Computed values

Formula	Space group	System	Functional	Remark	Result
Hf5 O2 Zn2 Zr1	Amm2	at 16 GPa	DFT-r2SCAN	-	cell volume per atom 15.0 Å3/atom
Fe5 Mn3	I4/mmm	-	PBEsol+SOC	-	near-Fermi-level density of states (DOS, window half-width ≈ 0.2 eV) 1.193 states/eV per atom; maximum site-projected spin moment 2.085 μB; maximum absolute local orbital moment 0.047 μB
Pd9 Re2 Zr1	P4/mmm	-	PET-OMat-S (machine-learned potential)	-	bulk modulus K 183 GPa
Ga1 Ge2 Li1 Rh4	P4/mmm	-	PET-OMat-S (machine-learned potential)	without LO-TO splitting	highest-frequency Γ mode without LO–TO splitting 414 cm^-1
ZrAl3-type Pd3In	I4/mmm	+1% uniaxial strain along [001]	r2SCAN-L	-	calculated band gap E$_{g}$ 0.00 eV
N8 Nb5 Ta3	P$\bar{6}$m2	P-6m2 order with 19% unlike pairs	DFT (LDA)	doubtful: it includes the strain energy of another functional's geometry	energy difference ΔE with respect to the P3m1 ordered configuration -0.553 meV per atom
Co3 Ni2 Pd2	R3m	-1% biaxial strain in the (11-20) plane	DFT-r2SCAN	-	near-Fermi-level density of states (DOS, window half-width ≈ 0.2 eV) 1.035 states/eV per atom; spin polarization near the Fermi level -73.32 %; maximum site-projected spin moment 2.048 μB
S4 Se2 V1 W2	P3m1	spins alternating (0001) planes	rev-vdW-DF2	-	cell volume per atom 19.1 Å3/atom
Ru2Al3	I4/mmm	-0.75% uniaxial strain along [100]	DFT-PBEsol	doubtful: the average over energy may be far from the value at the Fermi level itself, and can even change the other way	near-Fermi-level density of states (DOS, window half-width ≈ 0.2 eV) 0.272 states/eV per atom
As1 Ga1 In3 Sb3	R3m	+1.6% biaxial strain in the (10-10) plane	PET-OMat-S (machine-learned potential)	-	strain energy 3.722 meV per atom; mean biaxial stress (tension positive) 1.143 GPa
Ni3 Zr2	Cmce	-	SevenNet-0 (machine-learned potential)	-	minimum optical phonon frequency ω$_{min}$ at the Γ point (imaginary modes negative) -67.71 cm^-1
Pd2 Sc1	Fd$\bar{3}$m	-	DFT-r2SCAN	doubtful: two programs disagree under PBEsol	formation enthalpy -0.70 eV atom⁻¹
Co1 Ru1 Ta2	P4/mmm	at 8 GPa	WC	-	near-Fermi-level density of states (DOS, window half-width ≈ 0.4 eV) 0.916 states/eV per atom; maximum site-projected spin moment 1.113 μB
Hg3 Mg1 Te4	Amm2	-	DFT-r2SCAN	-	crystallographic density D$_{x}$ 6.721 g/cc; mean distance to the closest neighbouring atom 2.824 Å; lattice constant a 4.643 Å; unit cell dimension b 9.255 Å; unit-cell edge length c 13.07 Å; average of the 4 shortest interatomic distances from the Mg site 2.805 Å
MoIr8	I4/mmm	-	HISS	-	calculated band gap E$_{g}$ 0.00 eV
Ba4Co4SiGe3	I4mm	-	N12	-	calculated band gap E$_{g}$ 0.00 eV